Calculated properties

MnPt5 [Cmmm]
functional: PBEsol+DMFT
maximum dynamically screened moment of a d shell in the paramagnetic state: 3.905 μ_B
highest instantaneous on-site magnetic moment of the d electrons: 4.016 μ_B

TiRuSb2O8 [Amm2]
functional: PBEsol+DMFT
maximum dynamically screened moment of a d shell in the paramagnetic state: 0.373 μ_B
highest instantaneous on-site magnetic moment of the d electrons: 1.710 μ_B
quasiparticle mass enhancement factor m*/m_b: 1.210

CuMnS2 [P63/mmc]
functional: PBEsol+DMFT
maximum dynamically screened moment of a d shell in the paramagnetic state: 3.007 μ_B
highest instantaneous on-site magnetic moment of the d electrons: 3.309 μ_B

MgNi2O4 [Cmcm]
functional: PBEsol+DMFT
maximum dynamically screened moment of a d shell in the paramagnetic state: 0.837 μ_B
highest instantaneous on-site magnetic moment of the d electrons: 1.415 μ_B
quasiparticle mass enhancement factor m*/m_b: 4.028

Nb3Fe8Zn [P3m1]
functional: PBEsol+DMFT
remark: not the ground state
maximum dynamically screened moment of a d shell in the paramagnetic state: 0.649 μ_B
highest instantaneous on-site magnetic moment of the d electrons: 1.888 μ_B
quasiparticle mass enhancement factor m*/m_b: 1.718

Fe3Ni7 [C2/m]
functional: PBEsol+DMFT
maximum dynamically screened moment of a d shell in the paramagnetic state: 2.544 μ_B
highest instantaneous on-site magnetic moment of the d electrons: 2.759 μ_B

CoAlGe [Pnma]
functional: PBEsol+DMFT
maximum dynamically screened moment of a d shell in the paramagnetic state: 0.104 μ_B
highest instantaneous on-site magnetic moment of the d electrons: 1.325 μ_B
quasiparticle mass enhancement factor m*/m_b: 1.225

CoFe7 [Fm-3m]
functional: PBEsol+DMFT
maximum dynamically screened moment of a d shell in the paramagnetic state: 0.709 μ_B
highest instantaneous on-site magnetic moment of the d electrons: 1.951 μ_B
quasiparticle mass enhancement factor m*/m_b: 1.953

NbZn2Al [P4/mmm]
functional: PBEsol+DMFT
maximum dynamically screened moment of a d shell in the paramagnetic state: 0.072 μ_B
highest instantaneous on-site magnetic moment of the d electrons: 1.716 μ_B
quasiparticle mass enhancement factor m*/m_b: 1.080

Pd6Te5S [R32]
functional: PBEsol+DMFT
maximum dynamically screened moment of a d shell in the paramagnetic state: 0.036 μ_B
highest instantaneous on-site magnetic moment of the d electrons: 0.768 μ_B
quasiparticle mass enhancement factor m*/m_b: 1.037

CoNiRu6 [Cmmm], on the lattice of CoNiCu6
functional: PBEsol+DMFT
maximum dynamically screened moment of a d shell in the paramagnetic state: 0.768 μ_B
highest instantaneous on-site magnetic moment of the d electrons: 1.598 μ_B
quasiparticle mass enhancement factor m*/m_b: 1.594

Ni7Sn [P-6m2]
functional: PBEsol+DMFT
maximum dynamically screened moment of a d shell in the paramagnetic state: 0.326 μ_B
highest instantaneous on-site magnetic moment of the d electrons: 1.045 μ_B
quasiparticle mass enhancement factor m*/m_b: 2.043